Simulation summary

formula	functional	Al-Si distance (new bond in the first product) [Å]	Al-Si Mayer bond order (new bond in the first product)	Hirshfeld charge on the Al in the first product [e]	Si-N distance (new bond in the second product) [Å]	Si-N Mayer bond order (new bond in the second product)	Hirshfeld charge on the Si in the second product [e]
reaction Al(N(CH3)2)3(g) + Si2H6(g) → Al(N(CH3)2)2(SiH3)(g) + SiH3N(CH3)2(g)	ωB97X-D3(BJ)	2.43	0.93	0.47	1.72	1.11	0.34